| Formula | Theory | Initial-state Hf-S bond length for the ligand that is lost [Å] | Total Wiberg-Mayer bond order to the dissociating ligand | Reciprocal of the compliance constant of the bond that breaks [N/m] | Total Bader charge of the departing ligand in the reactant complex [e] | ΔE_elec for dissociation into unrelaxed fragments [kJ/mol] |
|---|---|---|---|---|---|---|
| gas-phase reaction Hf(OMe)3(SMe) → Hf(OMe)3 + SMe | PBE0-D3(BJ) | 2.450 | 0.94 | 184 | -0.61 | 388 |